Computed values

r2SCAN+rVV10 predicts that one He atom in Hf2Si2O5N2 (amorphous) (lowest-energy interstitial site of one cell, centre 2.69 Å from the nearest pristine host atom, shortest contact with the host He···O 2.70 Å, static configuration) (remark: a learned potential made the glass) has a net charge on the He atom by Bader partitioning of -0.02 e, a maximum host-atom displacement of 0.02 Å and a glass strain energy of 0.00 eV. r2SCAN (VASP) gives interstitial He at the coherent twin boundary on (111) in BAs in F-43m (a rotation twin, charge 0) a Bader charge of He at the lowest-energy site in the fault of -0.1 e, a d_min(He–B) at the minimum-energy site in the fault of 2.226 Å, a QTAIM charge of He at a site remote from the fault of -0.1 e, a shortest He–B bond length far from the fault of 2.113 Å and a relaxation volume far from the fault of 4.7 Å^3. r2SCAN meta-GGA predicts that He migration by the interstitial mechanism in Ni3Si in Pm-3m (at the highest saddle for diffusion in three dimensions, He next to 1 Ni and 1 Si) has a QTAIM atomic charge q(He) of -0.15 e and a helium atomic volume V from Bader partitioning of 3.6 Å^3. r2SCAN meta-GGA predicts that He in an interstitial position (He_i) in IrAl in No. 221 (He at its preferred site, with 1 Al in its coordination shell) (remark: the real crystal is probably full of vacancies, unlike this ideal one) has a QTAIM atomic charge q(He) of -0.16 e and a helium atomic volume V from Bader partitioning of 3.6 Å^3. r2SCAN+rVV10 predicts that one He atom in amorphous CaMgSi2O6 (at one cell's bottleneck, in a ring of 3 Ca, 1 Mg, 2 Si and 6 O atoms, centred 1.56 Å from the nearest atom of the undisturbed glass, closest contact He to O 2.15 Å, at the transition state) (remark: a learned potential made the glass; bonds of the glass change) has a net charge on the He atom by Bader partitioning of -0.03 e, a maximum host-atom displacement of 0.61 Å and a glass strain energy of 0.37 eV. r2SCAN+rVV10 predicts that one He atom in GeO2 (amorphous) (lowest-energy interstitial site of one cell, centre 2.9 Å from the nearest pristine host atom, shortest contact with the host He···O 2.93 Å, static configuration) (remark: a learned potential made the glass) has a net charge on the He atom by Bader partitioning of -0.01 e, a maximum host-atom displacement of 0.07 Å and a glass strain energy of 0.00 eV. r2SCAN meta-GGA gives He in an interstitial position (He_i) in Al in No. 225 (He at its preferred site, with 6 Al in its coordination shell) a QTAIM atomic charge q(He) of -0.27 e and a helium atomic volume V from Bader partitioning of 5.0 Å^3.